Computed values

Within B3LYP, In<sub>2</sub>Ga<sub>2</sub>ScAlN<sub>6</sub> (P1) (remark: doubtful: it includes the strain energy of another functional's geometry) is found to have an energy of mixing from InGaAlN3 and InGaScN3 in the P21 structure of 13.22 meV/atom.